Compound; Case; Functional; Remark; Bader atomic charge q(O) in the electronic ground state [e]; Bader charge of O with the core hole (hole charge included) [e]
hydroxylated α-cristobalite SiO2(101) (single silanols, 4.9 OH/nm²); "surface O atom (bonded to H and Si, and to Ta of the adsorbate; level with the adsorbate-free surface's top heavy atom) beside the adsorbed product of the step O-TaCl4* + BEt3 → O-TaEtCl3* + BEt2Cl (earlier: TaCl5 binds at O-H and loses Cl as HCl), adsorbate coverage of 0.61 per nm²"; r2SCAN on r2SCAN+rVV10 geometries; the product may have lower forms; -1.49; -0.89